Calculated properties

[r²SCAN ΔSCF on r²SCAN+rVV10 geometries] non-crystalline Al2O3 carrying 7.2 OH per nm² of surface, Si atom (in Br3Si; bonded to 3 Br, and to O of the surface) of reacted SiBr4 (split into Br3HOSi (with OH from the slab, with no bond to the surface) and Br (on Al)), adsorbed at an areal density of 0.90/nm² (remark: not checked against measurements; one small patch, and a learned potential made the glass; the surface is metastable, as it has a lower form; other products may be lower): core-level Si 2p3/2 binding-energy shift (relative to Si bonded to 4 Br in gaseous SiBr4) = -1.50 eV, initial-state part of the Si 2p3/2 shift (relative to Si bonded to 4 Br in gaseous SiBr4) = -1.01 eV, final-state (screening) part of the Si 2p3/2 shift (relative to Si bonded to 4 Br in gaseous SiBr4) = -0.49 eV
[PBEsol ΔSCF on r²SCAN+rVV10 geometries] pristine NiSi(010) in the Pnma setting with b as the smallest lattice parameter, Si atom (bonded to C and 3 Cl, and to Si of the surface) of intact adsorbed SiMeCl3, adsorbed at an areal density of 0.89/nm² (remark: not checked against measurements; the thin slab distorts; the surface is metastable, as it has a lower form; at best metastable, as a reacted form is lower): core-level Si 2p3/2 binding-energy shift (relative to Si bonded to C and 3 Cl in gaseous SiMeCl3, after adding the adsorbate-free surface's work function) = -2.93 eV
[PBEsol ΔSCF on r²SCAN+rVV10 geometries] hydroxylated monoclinic HfO2(-111), with 2.3 terminal OH and 2.3 bridging OH per nm², Si atom (bonded to 3 Cl and Si, and to 2 O of the surface) of intact adsorbed Si2Cl6, coverage 0.76 per nm² (remark: not checked against measurements; partly dissociated, with a bond stretched by over 18%; at best metastable, as a reacted form is lower): core-level Si 2p3/2 binding-energy shift (relative to Si bonded to 3 Cl and Si in gaseous Si2Cl6) = -1.97 eV
[PBEsol ΔSCF on r²SCAN+rVV10 geometries] β-Si3N4(0001) with 6.0 NH2 and 6.0 NH per nm², Si atom (in ClHSi; bonded to H and Cl, and to N of the surface) of the adsorbed product of the step N-SiH2Cl* + H → N-SiHCl* + H2 (earlier: SiH2Cl2 binds at N-H and loses Cl as HCl), coverage 0.67 per nm² (remark: not checked against measurements; the product may have lower forms; less sure, as electrons probably drifted into a level that the hole pulls down): core-level Si 2p3/2 binding-energy shift (relative to Si bonded to 2 H and 2 Cl in gaseous SiH2Cl2) = -3.37 eV
[PBEsol ΔSCF on r²SCAN+rVV10 geometries] (2×2)-O_hcp/Ru(0001) at θ_O = 0.25, Si atom (in ClHSi; bonded to H and Cl, and to O and 2 Ru of the surface) of reacted SiH3Cl (split into ClHSi (on O and Ru) and 2 × H (on Ru)), adsorbed at an areal density of 0.99/nm² (remark: not checked against measurements; other products may be lower): core-level Si 2p3/2 binding-energy shift (relative to Si bonded to 3 H and Cl in gaseous SiH3Cl, after adding the adsorbate-free surface's work function) = -2.36 eV
[r²SCAN ΔSCF on r²SCAN+rVV10 geometries] clean Co(0001), Si atom (in C3H9Si; bonded to 3 C, and to 3 Co of the surface) of reacted SiHMe3 (split into C3H9Si (on Co) and H (on Co)), adsorbed at an areal density of 1.19/nm² (remark: not checked against measurements; other products may be lower): core-level Si 2p3/2 binding-energy shift (relative to Si bonded to H and 3 C in gaseous SiHMe3, after adding the adsorbate-free surface's work function) = -1.58 eV, initial-state part of the Si 2p3/2 shift (relative to Si bonded to H and 3 C in gaseous SiHMe3, after adding the adsorbate-free surface's work function) = 1.31 eV, final-state (screening) part of the Si 2p3/2 shift (relative to Si bonded to H and 3 C in gaseous SiHMe3, after adding the adsorbate-free surface's work function) = -2.89 eV
[PBEsol ΔSCF on r²SCAN+rVV10 geometries] clean Si(100)-p(2×2) surface with asymmetric dimers, Si atom (in SiH3; bonded to 3 H, and to Si of the surface; one of 2 alike) of reacted Si2H6 (split into 2 × SiH3 (on Si)), adsorbed at an areal density of 0.85/nm² (remark: not checked against measurements; other products may be lower): core-level Si 2p3/2 binding-energy shift (relative to Si bonded to 3 H and Si in gaseous Si2H6) = -1.71 eV
[RPBE ΔSCF on r²SCAN+rVV10 geometries] bare TiN(100), Si atom (bonded to H and 3 Cl, and to N of the surface) of intact adsorbed SiHCl3, coverage 0.86 per nm² (remark: not checked against measurements; at best metastable, as a reacted form is lower): core-level Si 2p3/2 binding-energy shift (relative to Si bonded to H and 3 Cl in gaseous SiHCl3, after adding the adsorbate-free surface's work function) = -4.91 eV
[r²SCAN ΔSCF on r²SCAN+rVV10 geometries] clean a-InGaZnO4 slab, Si atom (in H8NSi3; bonded to 2 H and N, and to O of the surface) of reacted trisilylamine (split into H8NSi3 (on O and Zn) and H (on Ga)), adsorbed at an areal density of 0.86/nm² (remark: not checked against measurements; one small patch, and a learned potential made the glass; other products may be lower): core-level Si 2p3/2 binding-energy shift (relative to Si bonded to 3 H and N in gaseous SiH3(NSi2H6)) = 0.51 eV, initial-state part of the Si 2p3/2 shift (relative to Si bonded to 3 H and N in gaseous SiH3(NSi2H6)) = 1.56 eV, final-state (screening) part of the Si 2p3/2 shift (relative to Si bonded to 3 H and N in gaseous SiH3(NSi2H6)) = -1.05 eV
[r²SCAN ΔSCF on r²SCAN+rVV10 geometries] clean Rh(111), Si atom (in BrSi; bonded to Br, and to 3 Rh of the surface) of reacted SiBr4 (split into BrSi (on Rh) and 3 × Br (on Rh)), adsorbed at an areal density of 1.01/nm² (remark: not checked against measurements; other products may be lower): core-level Si 2p3/2 binding-energy shift (relative to Si bonded to 4 Br in gaseous SiBr4, after adding the adsorbate-free surface's work function) = -4.85 eV, initial-state part of the Si 2p3/2 shift (relative to Si bonded to 4 Br in gaseous SiBr4, after adding the adsorbate-free surface's work function) = -1.93 eV, final-state (screening) part of the Si 2p3/2 shift (relative to Si bonded to 4 Br in gaseous SiBr4, after adding the adsorbate-free surface's work function) = -2.92 eV
[HSE06 ΔSCF on r²SCAN+rVV10 geometries] a-SiO2 (4.1 Si-CH3/nm²), Si atom (in a molecule with no bond to the surface; bonded to 3 O and C) of intact adsorbed (3-aminopropyl)triethoxysilane, adsorbed at an areal density of 0.69/nm² (remark: not checked against measurements; one small patch, and a learned potential made the glass): core-level Si 2p3/2 binding-energy shift (relative to Si bonded to 3 O and C in gaseous APTES) = -0.43 eV
[RPBE ΔSCF on r²SCAN+rVV10 geometries] clean Ir(111), Si atom (in C6H14NSi; bonded to N, and to 3 Ir of the surface) of reacted SiH3(NiPr2) (split into C6H14NSi (on Ir) and 3 × H (on Ir)), adsorbed at an areal density of 0.98/nm² (remark: not checked against measurements; other products may be lower): core-level Si 2p3/2 binding-energy shift (relative to Si bonded to 3 H and N in gaseous SiH3(NiPr2), after adding the adsorbate-free surface's work function) = -1.25 eV
[PBEsol ΔSCF on r²SCAN+rVV10 geometries] bare, unpassivated (100) MgO, Si atom (in C3H9Si; bonded to 3 C, and to O of the surface) of the adsorbed product of the step SiMe3(NMe2) → SiMe3* + NMe2*, adsorbed at an areal density of 0.71/nm² (remark: not checked against measurements; the product may have lower forms): core-level Si 2p3/2 binding-energy shift (relative to Si bonded to N and 3 C in gaseous SiMe3(NMe2)) = -0.59 eV
[PBEsol ΔSCF on r²SCAN+rVV10 geometries] bare TiSi2 (001) substrate (C54 phase), Si atom (bonded to 3 C and Cl) of intact adsorbed SiMe3Cl, adsorbed at an areal density of 0.64/nm² (remark: not checked against measurements; the thin slab distorts; the surface is metastable, as it has a lower form; at best metastable, as a reacted form is lower): core-level Si 2p3/2 binding-energy shift (relative to Si bonded to 3 C and Cl in gaseous SiMe3Cl, after adding the adsorbate-free surface's work function) = -1.08 eV
[r²SCAN ΔSCF on r²SCAN+rVV10 geometries] clean Cu(111), Si atom (bonded to 3 H and Cl, and to 2 Cu of the surface) of intact adsorbed SiH3Cl, adsorbed at an areal density of 1.14/nm² (remark: not checked against measurements; at best metastable, as a reacted form is lower): core-level Si 2p3/2 binding-energy shift (relative to Si bonded to 3 H and Cl in gaseous SiH3Cl, after adding the adsorbate-free surface's work function) = -2.40 eV, initial-state part of the Si 2p3/2 shift (relative to Si bonded to 3 H and Cl in gaseous SiH3Cl, after adding the adsorbate-free surface's work function) = 1.09 eV, final-state (screening) part of the Si 2p3/2 shift (relative to Si bonded to 3 H and Cl in gaseous SiH3Cl, after adding the adsorbate-free surface's work function) = -3.49 eV
[PBEsol ΔSCF on r²SCAN+rVV10 geometries] clean Mo(110), Si atom (bonded to 4 Mo of the surface) of reacted SiH2I2 (split into Si (on Mo), 2 × H (on Mo) and 2 × I (on Mo)), adsorbed at an areal density of 0.89/nm² (remark: not checked against measurements; other products may be lower): core-level Si 2p3/2 binding-energy shift (relative to Si bonded to 2 H and 2 I in gaseous SiH2I2, after adding the adsorbate-free surface's work function) = -4.77 eV